Simulation summary

| crystal | space group | functional | result |
|---|---|---|---|
| GaVO$_{3}$ | Cmcm, #63 | r2SCAN+U | bulk over shear modulus 2.21; longitudinal sound speed 7.70 km/s; transverse sound speed 4.09 km/s; mean sound speed 4.57 km/s; Debye temperature 630 K; minimum lattice thermal conductivity 1.9 W/(m K) |
| BaZn$_{2}$V$_{2}$O$_{8}$ | P-3, #147 | r²SCAN | mean electron mass 7.50 electron masses |
| Na$_{2}$PaNpTe$_{4}$ | P2/m, #10 | r2SCAN+rVV10 | mean Bader charge (Na) 0.85 e; mean Bader charge (Pa) 1.77 e; mean Bader charge (Np) 1.60 e; mean Bader charge (Te) -1.27 e |
| CrSn(PO$_{4}$)$_{2}$ | P2$_{1}$/m, #11 | r2SCAN+U | sizes of spin moments (with spin-orbit coupling, Cr) 3.09 μB |
| Ca$_{2}$RhSi$_{3}$ | Fmmm, #69 | r²SCAN | calculated band gap 0.00 eV |
| CaYbBr$_{4}$ | Cmmm, #65 | r2SCAN+rVV10 | electron mass (along c) 0.42 m_e; electron mass (along b) 0.57 m_e; electron mass (along a) 1.4 m_e |
| MgRhAuZn | F-43m, #216 | r²SCAN | nearest neighbours (Mg–Au) 2.69 Å; nearest neighbours (Mg–Rh) 2.69 Å; nearest neighbours (Rh–Zn) 2.69 Å |
| NaP2Se6V | No. 5 | r2SCAN+rVV10 | net moment 0.20 μB per atom |